An H atom (neighbours Ga at 1.56 Å (which has 3 O); nearest O at 2.70 and 2.84 Å) at an O vacancy holding one H (charge 0; as H on metal; the missing O was bonded to 2 In and 1 Ga; nearest metals Ga at 1.7 Å, In at 2.7 Å, Zn at 3.3 Å, Ga at 3.3 Å and In at 3.4 Å) in amorphous InGaZnO4 of low density (4.75 g/cm³) was studied in HSE06 on r²SCAN geometries (remark: a learned potential made the glass), where its net s spin on the atom (in its PAW sphere) equals 0.001 electrons.